Simulation summary

Cr-substituted m-phase ZrO2 (P21/c) with a Cr cation fraction of 12.5% and a compensating O-vacancy fraction of 3.12%, fully relaxed Zr28Cr4O62 supercell, one special quasi-random structure | r2SCAN+rVV10 | theoretical density: 5.698 g/cc | effective polar optical phonon frequency: 355 cm-1
the aqueous conversion of [Y(HO2)2(H2O)5]⁺ (distorted tricapped trigonal prismatic, singlet, ligand bound by 2 O and 2 OH, protonated at coordinated O ×2) to [Y(HO2)2(H2O)6]⁺ (capped square antiprismatic, singlet, ligand bound by 2 O and 1 OH, protonated at O and coordinated O), balanced by liquid water; ligand, in any protonation state: peroxide | r2SCAN-D4/SMD//B3LYP-D4 with no outer waters (remark: not checked against measurements) | ΔG⦵ at 25 °C: 12.6 kJ/mol